Relaxed structures from a DFT study of the aqueous cleavage of the W-O bond of WO2(OH)-OWO2OH (a cluster model of WO3) by HF; 6 further explicit waters

They can include metastable forms and fragments. Learned potentials proposed many of the starting structures.

The reactants' complex (1 F, 15 H, 13 O and 2 W atoms, singlet), relaxed in B3LYP-D4 in a continuum of water:
31
pbc="F F F"
O -0.491 -0.633 3.671
W 0.231 0.097 2.238
O -0.882 1.321 1.571
O 1.763 0.86 2.664
O 0.484 -1.205 0.914
W 0.188 -1.75 -0.929
O 1.253 -0.533 -1.665
O 1.155 -3.177 -0.944
O -0.907 -2.191 -2.443
F 3.398 0.542 -1.277
O -0.081 1.779 -2.364
O 0.278 2.977 -0.09
O -1.508 -2.747 0.114
O 2.65 2.453 0.595
O -1.47 -0.06 -0.856
O -2.305 -2.488 2.605
H 2.452 1.896 1.387
H -1.679 -1.642 -2.654
H 2.529 0.076 -1.451
H 0.559 1.032 -2.365
H -0.02 2.215 -3.228
H 0.135 2.581 -1.014
H -0.243 2.392 0.556
H -2.309 -2.922 -0.403
H -1.789 -2.596 1.072
H 1.285 2.807 0.157
H 3.005 1.823 -0.067
H -1.488 0.429 -0.005
H -1.254 0.628 -1.522
H -3.2 -2.118 2.645
H -1.738 -1.844 3.087

An intermediate (1 F, 15 H, 13 O and 2 W atoms, singlet), relaxed in B3LYP-D4 in a continuum of water:
31
pbc="F F F"
O 2.211 0.062 -2.236
W 2.134 0.534 -0.529
O 1.219 2.053 -0.4
O 3.761 0.807 0.055
O 1.3 -0.822 0.486
W 0.185 -2.355 0.72
O 1.353 -3.514 1.246
O -0.076 -2.799 -0.95
O -1.451 -0.698 0.461
F -1.399 -3.195 1.431
O -0.762 2.698 -2.182
O 0.098 -1.243 -3.043
O 0.055 -1.525 2.807
O 0.847 0.905 3.348
O -1.747 0.189 -2.226
O -0.832 1.728 1.36
H 0.253 1.358 2.702
H -2.324 -0.954 0.802
H -1.256 0.205 0.851
H -0.385 2.957 -3.037
H 0.015 2.537 -1.594
H -0.714 -0.592 -2.761
H 0.059 -1.958 -2.338
H 0.408 -0.601 3.016
H -0.805 -1.602 3.251
H 0.943 -0.725 -2.829
H 1.747 1.083 3.033
H -1.429 1.134 -2.229
H -1.74 -0.088 -1.283
H -1.51 2.42 1.375
H -0.159 2.003 0.692

An intermediate (1 F, 15 H, 13 O and 2 W atoms, singlet), relaxed in B3LYP-D4 in a continuum of water:
31
pbc="F F F"
O 2.485 0.19 -2.069
W 1.999 0.628 -0.457
O 0.923 2.142 -0.52
O 3.418 1.028 0.462
O 1.15 -0.821 0.338
W 0.043 -2.361 0.697
O 1.272 -3.496 1.131
O -0.363 -2.825 -0.927
O -1.56 -0.682 0.547
F -1.463 -3.192 1.561
O -0.753 2.552 -2.349
O 0.377 -1.427 -3.249
O 0.104 -1.497 2.79
O 1.151 0.879 3.186
O -1.737 0.081 -2.252
O -0.905 1.711 1.552
H 0.449 1.343 2.672
H -2.45 -0.927 0.849
H -1.354 0.203 0.969
H -0.35 2.682 -3.222
H 0.275 2.344 -1.318
H -1.016 -0.445 -2.675
H 0.231 -2.061 -2.517
H 0.562 -0.611 2.944
H -0.742 -1.456 3.264
H 1.145 -0.897 -2.957
H 1.966 1.015 2.676
H -1.174 1.643 -2.375
H -1.708 -0.184 -1.31
H -1.602 2.357 1.743
H -0.374 2.084 0.817

An intermediate (1 F, 15 H, 13 O and 2 W atoms, singlet), relaxed in B3LYP-D4 in a continuum of water:
31
pbc="F F F"
O 0.81 0.727 -3.43
W 1.103 0.834 -1.721
O 0.704 2.49 -1.315
O 3.035 0.93 -1.883
O -0.522 0.031 -1.065
W -1.756 -1.347 -0.703
O -0.699 -2.719 -0.936
O -2.682 -1.286 -2.172
O -2.899 0.407 0.178
F -3.131 -2.209 0.363
O 1.756 0.518 0.455
O 1.713 -2.064 1.385
O -0.889 -1.206 1.425
O -0.214 1.332 2.126
O 1.678 -1.43 -1.646
O -1.566 2.722 0.232
H -0.748 1.99 1.622
H -3.291 0.292 1.058
H -2.438 1.294 0.178
H 1.1 0.893 1.097
H 1.865 -0.424 0.734
H 1.933 -2.755 0.74
H 3.53 0.945 -1.049
H 0.009 -1.617 1.456
H -0.751 -0.284 1.756
H 2.173 -2.311 2.203
H -0.081 1.691 3.016
H 0.928 -2.046 -1.483
H 2.141 -1.753 -2.434
H -2.001 3.587 0.21
H -0.807 2.765 -0.398

An intermediate (1 F, 15 H, 13 O and 2 W atoms, singlet), relaxed in B3LYP-D4 in a continuum of water:
31
pbc="F F F"
O -1.56 1.405 2.103
W -0.377 1.526 0.839
O 0.177 3.343 1.124
O -1.316 1.666 -0.616
O -0.013 -0.46 0.727
W 0.483 -2.103 -0.777
O 2.143 -2.101 -0.24
O 0.408 -3.43 -1.89
O 0.634 -0.618 -1.992
F -0.28 -3.038 0.743
O -3.225 -0.889 1.025
O -1.775 0.219 -2.875
O -1.759 -1.801 -1.048
O 1.285 1.159 2.403
O 3.255 0.086 0.967
O 1.451 1.486 -0.538
H -2.165 0.57 -3.689
H -0.147 -0.324 -2.523
H -1.77 0.945 -2.211
H 2.982 -0.785 0.59
H -3.423 -1.569 1.688
H 0.755 3.76 0.464
H -2.768 -0.182 1.517
H -2.265 -1.47 -0.253
H -1.993 -1.191 -1.785
H 2.097 0.725 2.022
H 1.59 1.976 2.829
H 2.271 1.161 -0.097
H -0.156 -0.896 1.581
H 1.249 0.791 -1.22
H 4.209 0.041 1.132

The products' complex (1 F, 15 H, 13 O and 2 W atoms, singlet), relaxed in B3LYP-D4 in a continuum of water:
31
pbc="F F F"
O -2.409 3.235 -0.668
W -1.029 2.187 -0.74
O 0.208 3.59 -1.253
O -1.226 1.271 -2.218
O -1.633 0.728 0.431
W -0.002 -2.819 -1.433
O 1.021 -3.765 -0.398
O 0.239 -3.506 -3.007
O 1.108 -1.235 -1.713
F -1.687 -3.702 -1.054
O -0.397 2.877 1.378
O 1.046 -1.598 2.557
O -1.595 -1.389 -2.231
O -0.586 -1.685 0.396
O 1.47 1.085 2.156
O 0.995 1.133 -0.515
H 0.627 -1.903 3.378
H 1.342 -1.043 -2.635
H 1.849 -2.138 2.467
H 1.335 0.141 2.414
H 0.259 2.273 1.816
H 1.137 3.318 -1.321
H -1.842 0.952 1.351
H -1.429 -0.408 -2.234
H -2.496 -1.517 -1.894
H 0.026 -1.705 1.174
H -0.988 -0.77 0.364
H 1.024 0.223 -0.92
H 0.006 3.761 1.382
H 1.316 1.049 0.416
H 2.31 1.361 2.552

The reactants' complex (1 F, 15 H, 13 O and 2 W atoms, singlet), relaxed in B3LYP-D4 in a continuum of water:
31
pbc="F F F"
O 0.238 2.369 1.11
W 0.243 0.645 1.358
O 2.365 0.456 0.585
O -1.353 0.304 1.983
O -0.05 0.036 -0.414
W -0.89 -1.3 -1.522
O 0.353 -1.504 -2.726
O -0.634 -2.639 -0.423
O -2.366 -1.955 -2.58
F 2.961 2.404 3.585
O 1.263 0.703 3.057
O -1.542 2.916 -1.063
O -2.713 -0.762 -0.141
O 0.677 -1.618 1.727
O -1.598 0.651 -2.444
O 2.889 -0.987 -1.569
H 0.217 -2.158 1.035
H -3.253 -2.002 -2.19
H 2.279 1.718 3.37
H 1.414 -0.126 3.538
H 2.557 -0.118 -0.218
H -2.404 3.139 -0.68
H 3.064 0.29 1.237
H -3.299 -0.081 -0.508
H -2.395 -0.399 0.721
H -0.943 2.819 -0.293
H 1.616 -1.858 1.662
H -1.594 1.494 -1.898
H -2.445 0.617 -2.916
H 2.05 -1.211 -2.027
H 3.294 -1.842 -1.356
